When an O atom (bonded to 4 In at 2.12 to 2.26 Å) in amorphous In-Ga-Zn oxide (In:Ga:Zn = 3:1:1) (defect-free, quenched sample 7) is calculated with r²SCAN (remark: such values missed their lab check; a learned potential made the glass), the quadrupole coupling C_Q of ¹⁷O is 2.80 MHz and the field-gradient asymmetry η is 0.53.
We ran r²SCAN on Cl diffusion along the coincidence interface of Rh(111) with Si-terminated 3C-SiC(111) (matched at 4:3 surface cells, rotated by 30°, SiC strained by 0.7% and 0.7%) (remark: this method missed its lab check; an idealized interface) and found that its energy of the substitutional Cl above the most stable state of Cl there is 0.07 eV, its energy of the pair of substitutional Cl and a vacancy on Rh sites above the most stable state of Cl there is 0.00 eV and its energy of the Cl interstitial or interstitialcy above the most stable state of Cl there is 2.03 eV.
When MoSSe bilayer sliding from AbA BcB to AbA CaC stacking, lower layer S-Mo-Se and upper layer Se-Mo-S from the bottom (out-of-plane pressure of 1 GPa, stacking labeled bottom to top, anions in uppercase) is calculated with rev-vdW-DF2 (remark: not checked against measurements), the lattice constant (fixed at the lone layer's) is 3.228 Å, the change in the electrostatic potential step (vacuum above minus below) is 103.2 mV, the switchable 2D polarization (half the magnitude of the change in the vertical dipole per area) is 0.457 pC/m, the 2D elastic constant C11 of one layer is 126.2 N/m and the 2D elastic constant C12 of one layer is 28.2 N/m.
When SiH$_3$SiH$_2$SiH$_2$ on Co/Si-terminated CoSi(100) in the presence of preadsorbed silicon (13.7 × 10¹⁴ atoms/cm²) (slab area 1.17 × 10⁻¹⁴ cm² per cell) is calculated with r2SCAN+rVV10//rev-vdW-DF2 (remark: the same calculation in rev-vdW-DF2 missed its lab check on clean surfaces; an adsorbate has partly split; an adsorbed state may be short-lived; the clean surface was searched harder than the layer; the slab's lower magnetic state isn't used), the change in adsorption energy from the clean surface (positive if weaker) is 3.01 eV.
When Sr on Al's site in α-AlF3 (R-3c) is calculated with DD-RSH-CAM (remark: this charge state isn't settled), the distance from the Sr atom to its nearest neighbour, F (charge 0) is 2.20 Å, the displacement of the Sr atom from the lattice site (charge 0) is 0.38 Å, the distance from the Sr atom to its nearest neighbour, F (charge -1) is 2.21 Å and the displacement of the Sr atom from the lattice site (charge -1) is 0.01 Å.
We ran PBEsol with a finer k-mesh on r2SCAN+rVV10 geometries on a ferroelectric o-phase (Pca21) Hf$_{0.5}$Zr$_{0.5}$O$_2$ (001) layer between two grounded N-terminated TiN (111) contacts (8 cation planes thick, ordered alloy, rock-salt TiN strained to fit the film, abrupt single-domain model, polarization counted from cubic fluorite, with 1/2 O removed for each outermost cation at its top interface, at the top electrode) (remark: the same calculation in r2SCAN+rVV10 missed its lab check; an electrode reconstructed; includes any change in the interface's bonding) and found that its change in the electron barrier on polarization switching (pointing away from the electrode minus toward it) is -0.25 eV.
When a pair made of a Sn atom occupying a Hf lattice site and a F atom occupying an O lattice site ($\mathrm{Sn_{Hf}}$–$\mathrm{F_{O}}$) in monoclinic HfO$_2$ (P2$_1$/c, no. 14) (charge 0, spin 1/2, on the O site with 3 Hf at a mean 2.08 Å, about C1 symmetry, nucleus: Hf with 7 O at 2.01 to 2.29 Å, 3.84 Å from the atom with the most spin) is calculated with DD-PBE0 on HSE06 geometries (remark: this charge is never the stable one; the isotropic part lacks core polarization), the isotropic ¹⁷⁷Hf hyperfine coupling a is 7.47 MHz and the axial ¹⁷⁷Hf hyperfine coupling b (A∥ = a + 2b) is 0.55 MHz.
We ran rev-vdW-DF2 on Si$_3$H$_8$ adsorbed at 5.7 Cl nm⁻² precoverage on the Ni-terminated δ-Ni$_2$Si(100) surface (axes b<a<c) (slab area 1.05 × 10⁻¹⁴ cm² per cell) (remark: an adsorbed state may be short-lived; it may split as it lands) and found that its shortest bond from adsorbate Si to surface Ni is 2.28 Å, its shortest bond from adsorbate H to surface Ni is 1.55 Å, its longest Si-H bond length within the adsorbate is 1.76 Å and its Si-Si bond length within the adsorbate is 2.35 Å.